Calculated properties

formula & space group & case & method & remark & result \\
\hline
KBa2BiO5 & Immm & -0.5% biaxial strain in the (010) plane & HSE06 hybrid DFT & doubtful & harmonic mean of the directional hole effective masses 1.839 m_0 \\
diindium trioxide & Cmc21 & +3% biaxial strain in the (001) plane, other dimensions held & HSE06 hybrid DFT & doubtful & harmonic mean of the directional hole effective masses 3.303 m_0 \\
MgMnSe2 & P-4m2 & - & mTASK & - & harmonic mean of the directional hole effective masses 0.502 m_0; largest local spin magnetic moment μ_spin 4.636 μB \\
Cu2CdSiTe4 & Ama2 & +4.5% shear strain between [100] and [010] & r2SCAN meta-GGA & - & harmonic mean of the directional hole effective masses 0.209 m_0; E_strain 2.761 meV per atom; stress in shear 0.696 GPa \\
HgAs2 & Pna21 & on the lattice of ZnAs2 & HSE06 hybrid DFT & doubtful & harmonic mean of the directional hole effective masses 0.333 m_0 \\
Fr2HfH6 & P-3m1 & - & SG4 & - & harmonic mean of the directional hole effective masses 0.656 m_0 \\
KO & Cmce & +1.5% uniaxial strain along [100], other dimensions held & DFT (PBEsol) & - & harmonic mean of the directional hole effective masses 3.806 m_0; E_strain 0.661 meV per atom; uniaxial stress σ (positive in tension) 1.025 GPa \\
Ba4Sb2S & I4/mmm & - & r2SCAN meta-GGA & - & harmonic mean of the directional hole effective masses 0.670 m_0 \\